Calculated properties

| crystal | functional | h_Sc above the clean-surface top atomic plane [Å] | off-site displacement of Sc [Å] | closest scandium–cobalt contact distance [Å] | closest scandium–silicon contact distance [Å] | Bader charge on Sc [e] | maximum displacement of the host atoms [Å] |
|---|---|---|---|---|---|---|---|
| Sc in place of one Si atom 3.0 Å below the Co/Si-terminated CoSi(100) surface | rev-vdW-DF2 | -2.88 | 0.11 | 2.44 | 2.70 | 1.30 | 0.29 |